DFT results

[TASK on r2SCAN geometries] W-doped MgZnO2 (Pmc2₁) with 3.12% of the Mg sites replaced by W (6.6×10²⁰ cm⁻³), chemically ordered alloy, neutral supercell dopants, host r2SCAN lattice constants, m site symmetry, SOC neglected (remark: not checked against measurements; another form is close in energy, and other methods may prefer it): computed mean energy of the majority-spin W d level in the gap relative to the VBM = 2.36 eV, computed minimum energy of the spin-majority W d level in the band gap, measured from the valence band maximum = 2.27 eV, computed upper edge of the majority-spin W d in-gap level relative to the VBM = 2.47 eV, occupation of the W d level in the gap, majority spin = 100 %, W weight of the majority-spin W d level in the band gap = 68 %